r²SCAN+rVV10 gives polar o-Hf$_{0.5}$Zr$_{0.5}$O$_2$ with 25% of the cations replaced by Ti (zero stress, one Hf$_{12}$Zr$_{12}$Ti$_8$O$_{64}$ special quasirandom structure (SQS)) a ⟨Z*⟩ of Ti of 5.32 e, a ⟨Z*⟩ of Hf of 5.35 e, a ⟨Z*⟩ of Zr of 5.42 e and a ⟨Z*⟩ of O of -2.68 e.
r²SCAN+rVV10 gives ZrO$_2$ with the monoclinic P21/c structure and 6.25% cationic substitution by Ti (in-plane lattice fixed to the polar phase's (001) plane at -1% biaxial strain, most stable orientation of this phase, one Zr$_{30}$Ti$_2$O$_{64}$ special quasirandom structure) a ⟨Z*⟩ of Ti of 5.21 e, a ⟨Z*⟩ of Zr of 5.33 e and a ⟨Z*⟩ of O of -2.66 e.
r²SCAN+rVV10 gives tetragonal (P42/nmc) Hf0.5Zr0.5O2 with Ti on 12.5% of the cation sites (clamped to the polar phase's (001) plane at +2% biaxial strain, in its own lowest orientation, one quasi-random Hf14Zr14Ti4O64 cell) (remark: the tetragonal cell is distorted, and is tetragonal only on average) a ⟨Z*⟩ of Ti of 5.20 e, a ⟨Z*⟩ of Hf of 5.29 e, a ⟨Z*⟩ of Zr of 5.37 e and a ⟨Z*⟩ of O of -2.66 e.
r²SCAN+rVV10 gives HfO$_2$, tetragonal, S.G. P42/nmc, 18.8% of cation sites occupied by Ti (zero stress, one Hf$_{26}$Ti$_6$O$_{64}$ special quasirandom structure (SQS)) (remark: the tetragonal cell is distorted, and is tetragonal only on average; the cell is held, and may deform if free) a ⟨Z*⟩ of Ti of 5.26 e, a ⟨Z*⟩ of Hf of 5.29 e and a ⟨Z*⟩ of O of -2.64 e.
r²SCAN+rVV10 gives ZrO$_2$, tetragonal, S.G. P42/nmc, 6.25% of cation sites occupied by Ti (zero stress, one Zr$_{30}$Ti$_2$O$_{64}$ special quasirandom structure (SQS)) (remark: the cell is held, and may deform if free) a ⟨Z*⟩ of Ti of 5.11 e, a ⟨Z*⟩ of Zr of 5.46 e and a ⟨Z*⟩ of O of -2.72 e.
r²SCAN+rVV10 predicts that polar o-HfO$_2$ with 6.25% of the cations replaced by Ti ((001) film, in-plane biaxial strain -2%, a single quasi-random Hf$_{30}$Ti$_2$O$_{64}$ configuration) has a ⟨Z*⟩ of Ti of 5.17 e, a ⟨Z*⟩ of Hf of 5.24 e and a ⟨Z*⟩ of O of -2.62 e.
r²SCAN+rVV10 predicts that Hf$_{0.5}$Zr$_{0.5}$O$_2$ with the monoclinic P21/c structure and 3.12% cationic substitution by Ti (zero stress, one Zr$_{16}$Hf$_{15}$TiO$_{64}$ special quasirandom structure (SQS)) has a ⟨Z*⟩ of Ti of 5.11 e, a ⟨Z*⟩ of Hf of 5.20 e, a ⟨Z*⟩ of Zr of 5.27 e and a ⟨Z*⟩ of O of -2.62 e.
r²SCAN+rVV10 gives Hf$_{0.5}$Zr$_{0.5}$O$_2$, tetragonal, S.G. P42/nmc, 6.25% of cation sites occupied by Ti (in-plane lattice fixed to the polar phase's (111) plane at 0% biaxial strain, most stable orientation of this phase, one Hf$_{15}$Zr$_{15}$Ti$_2$O$_{64}$ special quasirandom structure) (remark: the tetragonal cell is distorted, and is tetragonal only on average) a ⟨Z*⟩ of Ti of 5.15 e, a ⟨Z*⟩ of Hf of 5.31 e, a ⟨Z*⟩ of Zr of 5.38 e and a ⟨Z*⟩ of O of -2.67 e.
r²SCAN+rVV10 predicts that monoclinic (P21/c) HfO2 with Ti on 12.5% of the cation sites (clamped to the polar phase's (001) plane at +2% biaxial strain, in its own lowest orientation, one quasi-random Hf28Ti4O64 cell) has a ⟨Z*⟩ of Ti of 5.12 e, a ⟨Z*⟩ of Hf of 5.19 e and a ⟨Z*⟩ of O of -2.59 e.